Computed values

[r²SCAN+rVV10] isolated slab with 5 metal-atom layers built from bulk ferroelectric Pca21 HfO2 in the (111) orientation, c-axis polarization, 1 NH3 added to each side of the slab, in-plane cell area 45 Å² (remark: not checked against measurements): ECoN in cation layer 1 (numbered from the positive face of the polarization) = 5.8, ECoN in cation layer 2 (numbered from the positive face of the polarization) = 6.7, ECoN in cation layer 3 (numbered from the positive face of the polarization) = 6.6, ECoN in cation layer 4 (numbered from the positive face of the polarization) = 6.6, ECoN in cation layer 5 (numbered from the positive face of the polarization) = 6.0